First-principles data

Task: estimate the MGGAC result for the (0 0 1) face of PdRa2O3 [Immm, No. 71] (13.5 Å thick).
Answer: electron affinity (EA) 1.61 eV

Task: estimate the LDA (VWN) result for the (0 1 0) face of NiIr2 [Immm, No. 71] (12.9 Å thick).
Answer: density of states within about 0.2 eV of the Fermi energy 1.287 states/eV per atom

Task: estimate the HSE06 result for Li replacing Cu (site 6 of 7) in Cu7Pt5 [P3m1, No. 156] (14.3% Li substitution).
Answer: density of states within about 0.4 eV of the Fermi energy 0.305 states/eV per atom

Q: What does HSE06 give for Ge substituting for As (site 3 of 5) in Ga7P2As5 [Cm] (1 in 10) (remark: doubtful: the cell isn't fully relaxed)?
A: The calculated max. energy gap near EF is 1.076 eV and the calculated energy gap between occupied and unoccupied states is 0.000 eV.

Q: What does HSE06 give for a neutral Ca vacancy in Ca2NiAgC [P4/mmm] (30-atom cell, from the pure elements) (remark: doubtful: it includes the strain energy of another functional's geometry)?
A: The defect formation energy is 2.53 eV.

Task: estimate the BEEF-vdW result for Sn3VSe8 [P-3m1, No. 164].
Answer: net magnetization 0.11 μ_B/atom

Q: What does N12-SX give for a freestanding sheet of ScTe3 [Cmcm, No. 63] (2-layer)?
A: The E_vac − EF is 4.50 eV.

Q: What does r²SCAN give for La replacing Pu in plutonium(III) chloride (PuCl3) [P63/m, No. 176] (1 of 6 replaced)?
A: The net spin magnetisation per cell is 25 μ_B and the maximum local spin moment is 4.997 μ_B.

Task: estimate the r²SCAN result for As substituting for B in BN [F-43m] (1 in 27).
Answer: substitution energy 13.67 eV

Task: estimate the r2SCAN+D3(BJ) result for a sheet of PtTe2 [P63mc] (2 layers).
Answer: mean distance to the closest neighbouring atom 2.687 Å, thickness between the outermost atoms 8.521 Å and average spacing between neighboring layers 5.721 Å

Q: What does SOGGA give for Mo2Ba4S5O3 [C2/m, No. 12]?
A: The density of states within about 0.4 eV of the Fermi energy is 0.452 states/eV per atom.

Task: estimate the vdW-DF3-opt1 result for michenerite (BiPdTe).
Answer: density of states within about 0.4 eV of the Fermi energy 0.442 states/eV per atom

Task: estimate the PBEsol result for Cd replacing Ag in Al7Ag2Ca3 [R-3m, No. 166] (1 of 8 replaced).
Answer: density of states within about 0.4 eV of the Fermi energy 0.389 states/eV per atom

Q: What does PBEsol+D3(BJ) give for AlGa5As4Sb2 [Pmm2, No. 25] (remark: doubtful: it includes the strain energy of another functional's geometry)?
A: The formation energy is -0.17 eV atom⁻¹.

Task: estimate the PBEsol result for a (010) film of MgPd3P (about 8 Å thick (on the ordered crystal's own axes)).
Answer: E_vac − EF 4.54 eV

Q: What does vdW-DF3-opt1 give for the (0 1 0) face of IrCaSr2 [Pnma, No. 62] (4.8 Å thick) (remark: doubtful)?
A: The density of states within about 0.2 eV of the Fermi energy is 0.571 states/eV per atom.